Calculated properties

4H-carborundum, F–F defect pair (F_C–Fᵢ), 4H polytype, charge +1, spin 1/2, on the quasi-cubic site of C, about C1 symmetry, nucleus: C with 4 Si at 1.88 to 1.89 Å, 6.52 Å from the atom with the most spin by PBEsol on HSE06 geometries (remark: probably depends on the cell's size) → ¹³C Fermi contact term a 16.6 MHz, ¹³C anisotropic hyperfine parameter b (A∥ = a + 2b) 0.77 MHz, net unpaired spin inside the atomic Voronoi polyhedron 0.010 electrons
carbon (C) (space group Fd3̄m), interstitial H atom (Hᵢ), charge 0, spin 1/2, about D3d symmetry, nucleus: C with 4 C at 1.52 to 1.55 Å, 2.29 Å from the atom with the most spin, mean of 6 alike by HSE06 → ¹³C Fermi contact term a 19.5 MHz, ¹³C anisotropic hyperfine parameter b (A∥ = a + 2b) 1.72 MHz, net unpaired spin inside the atomic Voronoi polyhedron 0.016 electrons, local s-channel spin population (PAW-sphere projection) 0.003 electrons, p-projected spin magnetization within the atom's PAW sphere 0.007 electrons